Calculated properties

[G0W0@ωB97X-D3(BJ)//ωB97X-D3(BJ)] gaseous WF5, name: tungsten pentafluoride (remark: not checked against measurements): BE of occupied level 13 (levels counted from the highest, degeneracies grouped) = 36.9 eV, BE of occupied level 14 (levels counted from the highest, degeneracies grouped) = 37.6 eV, BE of occupied level 15 (levels counted from the highest, degeneracies grouped) = 38.5 eV
[G0W0@ωB97X-D3(BJ)//ωB97X-D3(BJ)] gaseous C2F3, name: trifluorovinyl radical (remark: not checked against measurements): BE of occupied level 13 (levels counted from the highest, degeneracies grouped) = 26.1 eV, BE of occupied level 14 (levels counted from the highest, degeneracies grouped) = 38.8 eV, BE of occupied level 15 (levels counted from the highest, degeneracies grouped) = 40.3 eV
[G0W0@ωB97X-D3(BJ)//ωB97X-D3(BJ)] gaseous RuF2(CO), name: carbonyldifluororuthenium (remark: not checked against measurements): BE of occupied level 13 (levels counted from the highest, degeneracies grouped) = 15.9 eV, BE of occupied level 14 (levels counted from the highest, degeneracies grouped) = 17.0 eV, BE of occupied level 15 (levels counted from the highest, degeneracies grouped) = 17.1 eV, BE of occupied level 16 (levels counted from the highest, degeneracies grouped) = 20.0 eV, BE of occupied level 17 (levels counted from the highest, degeneracies grouped) = 34.7 eV, BE of occupied level 18 (levels counted from the highest, degeneracies grouped) = 35.8 eV
[G0W0@ωB97X-D3(BJ)//ωB97X-D3(BJ)] gaseous Ag(dmae), name: (2-dimethylaminoethoxo)silver (remark: not checked against measurements): BE of occupied level 13 (levels counted from the highest, degeneracies grouped) = 16.6 eV, BE of occupied level 14 (levels counted from the highest, degeneracies grouped) = 18.7 eV, BE of occupied level 15 (levels counted from the highest, degeneracies grouped) = 20.7 eV, BE of occupied level 16 (levels counted from the highest, degeneracies grouped) = 23.3 eV, BE of occupied level 17 (levels counted from the highest, degeneracies grouped) = 27.7 eV, BE of occupied level 18 (levels counted from the highest, degeneracies grouped) = 29.0 eV
[G0W0@ωB97X-D3(BJ)//ωB97X-D3(BJ)] gaseous NSi2H6, name: disilylaminyl radical (remark: not checked against measurements): BE of occupied level 13 (levels counted from the highest, degeneracies grouped) = 18.8 eV, BE of occupied level 14 (levels counted from the highest, degeneracies grouped) = 24.7 eV, BE of occupied level 15 (levels counted from the highest, degeneracies grouped) = 26.1 eV
[G0W0@ωB97X-D3(BJ)//ωB97X-D3(BJ)] gaseous Mo(MeCp)(CO)(NO), name: carbonyl(methylcyclopentadienyl)(nitrosyl)molybdenum (remark: not checked against measurements): BE of occupied level 13 (levels counted from the highest, degeneracies grouped) = 15.8 eV, BE of occupied level 14 (levels counted from the highest, degeneracies grouped) = 17.2 eV, BE of occupied level 15 (levels counted from the highest, degeneracies grouped) = 17.9 eV, BE of occupied level 16 (levels counted from the highest, degeneracies grouped) = 18.1 eV, BE of occupied level 17 (levels counted from the highest, degeneracies grouped) = 18.5 eV, BE of occupied level 18 (levels counted from the highest, degeneracies grouped) = 20.6 eV
[G0W0@ωB97X-D3(BJ)//ωB97X-D3(BJ)] gaseous RuO2I2, name: diiododioxoruthenium (remark: not checked against measurements): BE of occupied level 13 (levels counted from the highest, degeneracies grouped) = 21.4 eV, BE of occupied level 14 (levels counted from the highest, degeneracies grouped) = 21.8 eV, BE of occupied level 15 (levels counted from the highest, degeneracies grouped) = 29.1 eV, BE of occupied level 16 (levels counted from the highest, degeneracies grouped) = 30.0 eV
[G0W0@ωB97X-D3(BJ)//ωB97X-D3(BJ)] gaseous GeCpMe3, name: (cyclopentadienyl)trimethylgermane: BE of occupied level 13 (levels counted from the highest, degeneracies grouped) = 17.9 eV
[G0W0@ωB97X-D3(BJ)//ωB97X-D3(BJ)] gaseous Ge(iPr)Cl3, name: trichloro(isopropyl)germane: BE of occupied level 13 (levels counted from the highest, degeneracies grouped) = 17.8 eV
[G0W0@ωB97X-D3(BJ)//ωB97X-D3(BJ)] gaseous Mo(CO)(CNMe), name: carbonyl(methyl isocyanide)molybdenum (remark: not checked against measurements; a ground state's spin is unsure): BE of occupied level 13 (levels counted from the highest, degeneracies grouped) = 16.8 eV, BE of occupied level 14 (levels counted from the highest, degeneracies grouped) = 17.6 eV, BE of occupied level 15 (levels counted from the highest, degeneracies grouped) = 23.8 eV, BE of occupied level 16 (levels counted from the highest, degeneracies grouped) = 28.8 eV, BE of occupied level 17 (levels counted from the highest, degeneracies grouped) = 32.0 eV
[G0W0@ωB97X-D3(BJ)//ωB97X-D3(BJ)] gaseous Hguan, name: N,N'-diisopropyl-N'',N''-dimethylguanidine: BE of occupied level 13 (levels counted from the highest, degeneracies grouped) = 14.3 eV, BE of occupied level 14 (levels counted from the highest, degeneracies grouped) = 15.0 eV, BE of occupied level 15 (levels counted from the highest, degeneracies grouped) = 15.5 eV, BE of occupied level 16 (levels counted from the highest, degeneracies grouped) = 15.9 eV, BE of occupied level 17 (levels counted from the highest, degeneracies grouped) = 16.7 eV, BE of occupied level 18 (levels counted from the highest, degeneracies grouped) = 18.2 eV
[G0W0@ωB97X-D3(BJ)//ωB97X-D3(BJ)] gaseous Ni(OH)(acac), name: (acetylacetonato)(hydroxo)nickel (remark: not checked against measurements): BE of occupied level 13 (levels counted from the highest, degeneracies grouped) = 12.0 eV, BE of occupied level 14 (levels counted from the highest, degeneracies grouped) = 12.4 eV, BE of occupied level 15 (levels counted from the highest, degeneracies grouped) = 12.8 eV, BE of occupied level 16 (levels counted from the highest, degeneracies grouped) = 12.9 eV, BE of occupied level 17 (levels counted from the highest, degeneracies grouped) = 13.3 eV, BE of occupied level 18 (levels counted from the highest, degeneracies grouped) = 13.4 eV